First-principles data

Within HSE06, Rh$_{5}$Cu$_{2}$ [Immm] (+2.4% uniaxial strain along [001], other dimensions held) is found to have a DOS within ~0.2 eV of E$_{F}$ of 0.765 states/eV per atom, an elastic strain energy of 8.157 meV per atom and a uniaxial stress (tension positive) of 7.942 GPa. Ba$_{2}$TaSnO$_{6}$ [P4/mmm] was studied in LAK, where its DOS within ~0.2 eV of E$_{F}$ equals 0.100 states/eV per atom. Zr$_{4}$TaC$_{5}$ [I4/m] was studied in MS0, where its DOS within ~0.2 eV of E$_{F}$ equals 0.183 states/eV per atom. VWZn [P3m1] (+1% biaxial strain in the (11-20) plane) was studied in r²SCAN, where its DOS within ~0.2 eV of E$_{F}$ equals 0.751 states/eV per atom, its average Fermi velocity equals 2.973 10⁵ m/s, its elastic strain energy equals 3.458 meV per atom and its ⟨σ$_{∥}$⟩ (tension positive) equals 3.600 GPa. ZrPtAl [P-62m] (-2% uniaxial strain along [1-100]) was studied in r²SCAN (remark: doubtful: the average over energy may be far from the value at the Fermi level itself, and can even change the other way), where its DOS within ~0.2 eV of E$_{F}$ equals 0.628 states/eV per atom. Within MS2, SrNbF$_{6}$ [Fm-3m] (-3.6% uniaxial strain along [110]) is found to have a DOS within ~0.2 eV of E$_{F}$ of 1.666 states/eV per atom, an elastic strain energy of 1.649 meV per atom and a uniaxial stress (tension positive) of -0.656 GPa. Within HSE06+D3(BJ), Nb$_{2}$ZrSeTe$_{5}$ [P3m1] (+2.4% biaxial strain in the (0001) plane, other dimensions held) is found to have a DOS within ~0.2 eV of E$_{F}$ of 0.464 states/eV per atom. Ca$_{2}$Pt$_{2}$Al [Immm] (-1.5% uniaxial strain along [001]) was studied in r²SCAN, where its DOS within ~0.2 eV of E$_{F}$ equals 0.381 states/eV per atom, its elastic strain energy equals 1.418 meV per atom and its uniaxial stress (tension positive) equals -1.403 GPa.